PET-OMat-S (machine-learned potential) predicts that Cd4 S2 Se5 Zn3 (space group #160) has a formation energy of -0.44 eV/atom.

DFT-PBEsol gives CaZrO3 (space group Cmcm) a formation energy of -3.38 eV/atom. Experimentally, CaZrO3 (Pnma) has a formation enthalpy of -1765.2 kJ/mol, or -3.6591 eV/atom (298 K).

SevenNet-0 (machine-learned potential) predicts that Al1 Ni12 P3 (space group #123) has a formation energy of -0.36 eV/atom.

PET-MAD-S 1.6 (machine-learned potential) predicts that La2GaAl2Ge (space group P-6m2) has a formation energy of -0.75 eV/atom.